Simulation summary

Formula; Space group; Case; Functional; Remark; E_surf [J/m²]
BaPtIn₃; I4mm, No. 107; (100) surface, thickness t = 9.5 Å; PET-OMat-S (machine-learned potential); -; 0.6
KScS₂; R3̄m, No. 166; (112̄0) surface, thickness t = 5.7 Å; r²SCAN; -; 0.7
LaIrAl₂; Cmcm, No. 63; (001) surface, thickness t = 14.6 Å; SevenNet-0 (machine-learned potential); -; 1.0
MgLu2Ge2; P4/mbm; (100) surface, 14.1 Å film; HSE; doubtful: it includes the strain energy of another functional's geometry; 1.5